MgZnTe2 in Pmc21, (110) surface, 7.8 Å film
functional: PBE
surface energy per unit area: 0.2 J m-2

TiHfCN in R3m, (11-20) surface, 9.5 Å film
functional: PBEsol
remark: doubtful: it includes the strain energy of another functional's geometry
surface energy per unit area: 3.4 J m-2

alpha′-CoFe (110), 9.9 Å slab
functional: PBE
remark: doubtful: it includes the strain energy of another functional's geometry
surface energy per unit area: 2.3 J m-2

EuGe2-type calcium disilicide (11-20), 3.9 Å slab
functional: PBE
surface energy per unit area: 0.8 J m-2

Pb2SSe (11-20) in R-3m, 6.4 Å slab
functional: PW91
remark: doubtful: it includes the strain energy of another functional's geometry
surface energy per unit area: 0.5 J m-2

TaNbC (11-20) in P3m1, 7.8 Å slab
functional: PBEsol
remark: doubtful: it includes the strain energy of another functional's geometry
surface energy per unit area: 3.5 J m-2

Li2BaSi (100) in Pmmn, 4.7 Å slab
functional: MACE-MPA-0 (machine-learned potential)
surface energy per unit area: 0.5 J m-2

vanadium(IV) oxide(R), (100)-oriented surface, 9.1 Å slab
functional: PBEsol
surface energy per unit area: 0.7 J m-2

TaWSi4 (010) in Cmmm, 8.0 Å slab
functional: PBEsol
surface energy per unit area: 2.4 J m-2

In3Ga2Sb5 (100) in C2, 5.0 Å slab
functional: PBEsol
surface energy per unit area: 0.6 J m-2

Cs2MoTlF6 (110) in Fm-3m, 10.1 Å slab
functional: r2SCAN+D3(BJ)
remark: doubtful: it includes the strain energy of another functional's geometry
surface energy per unit area: 0.3 J m-2

ScAlN2 (010) in Cm, 15.4 Å slab
functional: PBEsol
surface energy per unit area: 1.7 J m-2